DFT results

crystal, symmetry, case, functional, cell volume per atom [Å³ per atom]
ZrHfO4, P-4m2, -1% (001) biaxial strain, AM05, 10.9
Nb3WNi4Si4, Pm, -0.8% (001) biaxial strain, PET-MAD-S 1.6 (machine-learned potential), 13.0
CdZn2SeTe2, Cm, -2.4% (010) biaxial strain, Stillinger-Weber (force field), 27.4
Li6NBi, P-6m2, -, PBEsol, 15.0